Calculated properties

Compound, Case, Method, Remark, Result
α-cristobalite SiO₂(101) surface with 4.9 single silanol groups per nm², "band of the Si-O stretch of O bonded to Si and Zn (one mode per cell) at the reacting site after the step Zn-O-H* + HfCl4 → Zn-O-HfCl3* + HCl (earlier: ZnMe2 binds at O-H and loses Me as CH4, then H2O replaces the grafted group's Me with OH, releasing CH4), in-plane cell area of 1.6 nm²", DFT (PBEsol), "not checked against measurements; the product may have lower forms; rough, from few k-points", "infrared intensity (per cell, summed over both in-plane directions) 290 km/mol"
clean m-HfO₂(001), "surface Hf atom (bonded to 5 O, and to F of the adsorbate; 0.9 Å below the adsorbate-free surface's top heavy atom; one of 3 alike) beside reacted ClF3 (split into ClF (on O) and 2 × F (on Hf)), surface coverage 0.95 nm⁻²", PBEsol ΔSCF on r2SCAN+rVV10 geometries, "its lab check passed, but had no case like this; the surface is metastable, as it has a lower form; its calibration, in a metal, may not carry over; other products may be lower; less sure for a transition metal in a compound", "core-level Hf 4f7/2 binding energy (from the vacuum level of the adsorbate-free surface, calibrated to one measured line) 21.95 eV"